DFT results

We ran scalar-relativistic MP2 on an isolated neutral Al–Ta atom pair (lowest-energy state found, with respect to the isolated atoms) (remark: not checked against measurements; lacks spin-orbit coupling, which matters here; less sure, as one determinant describes the pair poorly) and found that its V(r = 2 Å) is 0.499 eV.
We ran ωB97M-V without VV10//ωB97X-D3(BJ) on gaseous ZnCl2(AsH3) (name: (arsine)dichlorozinc) (remark: not checked against measurements) and found that its isotropic static electronic polarizability is 13.0 Å³.